Simulation summary

| formula | symmetry | case | functional | calculated maximum gap around the Fermi energy [eV] | calculated HOMO-LUMO energy gap ΔE<sub>HL</sub> [eV] |
|---|---|---|---|---|---|
| Al2 C1 S1 | P-4m2 | - | HSEsol | 1.124 | 1.124 |
| N2 O3 Ti2 Zr1 | C2/m | P<sub>N</sub> defect (next to 4 Ti), 1/12 substitution | RS-DDH | 2.524 | 2.524 |
| In1 Si1 Te3 | P-31m | Sn<sub>Si</sub> defect, 1/6 substitution | GW (G0W0@r2SCAN) | 0.919 | 0.919 |
| Sr2Hf3S8 | C2/m | Cl substituting for S (site 1 of 3), 1 in 16 | HSE06 | 2.580 | 0.000 |